The recoil ejection of HfF2 from the surface of HfO₂(1̄11) (monoclinic), bare then modified, O ⟶ 2 F at 0.8 nm⁻² (outward-normal kick to the whole HfF₂ group incl. shared ligands, 5 Hf-O and 3 F-Hf bonds to the surface, Hf 1.23 Å below the highest atom, 1.31 nm² cell, 0 K) was studied in r2SCAN molecular dynamics (remark: not checked against measurements; may be off, as the trajectory didn't conserve energy well; a weaker kick sends it skimming sideways, and might free it in the end; the threshold for a recoil of one of its atoms alone could be quite different), where its threshold recoil energy (at which the Hf leaves as HfF2O) equals 20.2 eV.